Q: What does r²SCAN+rVV10 give for AuAlTe<sub>2</sub> in Ibam?
A: The field gradient Vzz (Au) is -40.9 ×10²¹ V/m², the field gradient's asymmetry (Au) is 0.10, the quadrupole coupling size (Au) is 541 MHz and the highest NQR line (Au) is 271 MHz.